Computed values

Within HSE06 on r²SCAN geometries, an In atom (bonded to 6 O; 3.94 Å from the defect) at an O vacancy holding one H (charge +1; as H on metal; the missing O was bonded to 1 In and 3 Zn; nearest metals Zn at 1.7 Å, In at 2.2 Å, Zn at 2.4 Å, Zn at 2.5 Å and In at 3.3 Å) in amorphous In-Zn oxide (In:Zn = 1:1) (remark: such values missed their lab check, which had only other elements; a learned potential made the glass; the sign means little, as η is near 1) is found to have a ¹¹⁵In nuclear quadrupole coupling constant (C_Q) of -124 MHz.
the P-doped (10-12)[1-210] symmetric tilt grain boundary in hcp Ru (substitutional (Ru replaced), solute loading 5.84 atoms per nm²) was studied in PBEsol + Landauer transport (remark: the same calculation in r2SCAN missed its lab check on pure metals' clean boundaries; may not be converged), where its solute-induced increase in specific grain boundary resistance equals -0.080 fΩ m², its RA equals 0.465 fΩ m², its average reflection probability R equals 44.6 % and its conductance per area from the Landauer formula equals 0.9601 ×10¹⁵ S/m².